Calculated properties

When Ge on Al's site next to Mg on Al's site in wurtzite AlN [P63mc] (charge -1, spin 1/2, about C1 symmetry, nucleus: N with 3 Al at 1.86 to 1.88 Å and 1 Ge at 1.99 Å, 1.99 Å from the atom with the most spin) is calculated with r2SCAN on HSE06 geometries (remark: this charge is never the stable one; in a test radical the isotropic part was over 25% off the all-electron value), the isotropic part of the nitrogen-14 hyperfine tensor is 77.2 MHz and the axial part b of the ¹⁴N hyperfine interaction (A∥ = a_iso + 2b) is 6.68 MHz.